Computed values

With PBEsol, we obtain for ZnCdSe₂ (P3m1, No. 156) (3/3 SL) a shear modulus (Hill average) of 19.61 GPa, a Young's modulus (Hill average) of 52.77 GPa, a Poisson's ratio (Hill average) of 0.346, a longitudinal speed of sound in a polycrystal of 3.880 km/s, a transverse speed of sound in a polycrystal of 1.884 km/s and an elastic Debye temperature of 214.9 K.